DFT results

1. Au₄CuBa₂Sb₃ (P4̄m2): r2SCAN lattice constant a 4.787 Å, cell parameter along the c axis 11.02 Å, calculated density 9.807 g/cm^3, avg. NN distance rNN 2.921 Å, mean interatomic distance between copper and its 4 nearest neighbouring atoms 2.706 Å
2. Zn₄Be₂SeTe₅ (Cm): r2SCAN lattice constant a 15.50 Å, cell parameter along the b axis 4.150 Å, cell parameter along the c axis 9.930 Å